Within r2SCAN0, KCa23Zr3TaO32 in Amm2 is found to have a net magnetic moment of 0.00 μB per atom.
Within r2SCAN+D4, lutetium sesquisulfide in R-3m is found to have a net magnetic moment of 0.00 μB per atom.
Zn3GaN3 in R3m was studied in r²SCAN, where its net magnetic moment equals 0.00 μB per atom.
Within r2SCAN0, Hf2TiO6 in P2_1/c is found to have a net magnetic moment of 0.00 μB per atom.